the second transition state in the aqueous cleavage of the Si-Si bond of Si(OH)3-SiH2SiH3 (a cluster model of silicon) by HF2⁻, 3 further explicit waters, etchant at 1 mol/L, associative path; at this point: Si-Si breaks and H transfer by B3LYP-D4/C-PCM → length of the Si–Si bond to the leaving group 3.320 Å, magnitude of the imaginary frequency ν‡ 45 cm^-1